a-In-Zn-O (cation ratio In:Zn = 1:2), O atom (bonded to 3 In and 1 Zn; 3.29 Å from the defect) at an O vacancy (charge +2; the missing O was bonded to 1 In and 3 Zn; nearest metals Zn at 2.3 Å, In at 2.4 Å, Zn at 2.8 Å, Zn at 2.9 Å and Zn at 3.0 Å) by r2SCAN meta-GGA (remark: such values missed their lab check; a learned potential made the glass) -> ¹⁷O C_Q -2.69 MHz, ηQ 0.71
a-In-Zn-O (cation ratio In:Zn = 5:1), O atom (bonded to 3 In and 1 Zn; 3.31 Å from the defect) at an O vacancy (charge +2; the missing O was bonded to 4 In; nearest metals In at 2.3 Å, In at 2.7 Å, In at 2.7 Å, In at 2.9 Å and In at 3.5 Å) by HSE06 on r2SCAN geometries (remark: such values missed their lab check; a learned potential made the glass; includes a lasting rearrangement of the glass) -> ¹⁷O C_Q 3.56 MHz
a-In-Ga-O (cation ratio In:Ga = 1:5), O atom (bonded to 1 In and 3 Ga; 3.86 Å from the defect) at an O vacancy holding two H (charge +2; as one H on metal and a hydroxyl; the missing O was bonded to 3 Ga; nearest metals Ga at 1.8 Å, Ga at 2.1 Å, Ga at 2.1 Å, Ga at 3.1 Å and Ga at 3.6 Å) by LAK on r2SCAN geometries (remark: such values missed their lab check; a learned potential made the glass) -> ¹⁷O C_Q 1.73 MHz
amorphous 5:1:6 indium-gallium-zinc oxide, O atom (bonded to 3 In; 3.16 Å from the defect) at an O vacancy holding one H (charge +1; as H on metal; the missing O was bonded to 2 In and 2 Zn; nearest metals Zn at 2.0 Å, In at 2.1 Å, In at 2.1 Å, Ga at 3.7 Å and Ga at 3.7 Å) by LAK on r2SCAN geometries (remark: such values missed their lab check; a learned potential made the glass; includes a lasting rearrangement of the glass) -> ¹⁷O C_Q 4.05 MHz